According to r²SCAN, CrRu₃ [Imm2, orthorhombic] has a formation energy of 0.0 eV per atom.

At the r2SCAN+rVV10 level, Cs₂Ag₂SeS [P2₁/m, monoclinic] shows a nearest neighbours (Ag–S) of 2.36 Å, a nearest neighbours (Ag–Se) of 2.47 Å and a nearest neighbours (Cs–S) of 3.46 Å.

According to r2SCAN+rVV10, Pd₂ZrSe₃ [P2₁/m, monoclinic] has a states at the Fermi level per eV per atom of its element (Pd 4d) of 0.73, a states at the Fermi level per eV per atom of its element (Zr 4d) of 0.33 and a states at the Fermi level per eV per atom of its element (Se 4p) of 0.62.

According to r2SCAN+rVV10, SrLaAuTe₂S [Cmcm, orthorhombic] has a mean electron effective mass of 0.43 electron masses.

According to r2SCAN+rVV10, Cs₂Sr₂AsP [P4mm, tetragonal] has a volume of 39 Å³ per atom.

At the r²SCAN level, CsNaN₄ [I4₁/amd, tetragonal] shows a daylight through a 10 nm film of 99 %, a width of hyperbolic range of 0.55 eV and a mean interband ε2 from 800 to 2500 nm of 7.3.

At the r2SCAN + SOC level, ScInMo₂O₈ [P3̄m1, trigonal] shows a valence spin splitting of 0.00 meV, a valence spin splitting coefficient α of 0.00 eV Å, a conduction spin splitting of 0.00 meV and a conduction spin splitting coefficient α of 0.00 eV Å.

According to r²SCAN, Eu₂Os₃B₅ [C2, monoclinic] has a mean Bader basin volume (Eu) of 19.1 Å³, a mean Bader basin volume (Os) of 19.3 Å³ and a mean Bader basin volume (B) of 9.3 Å³.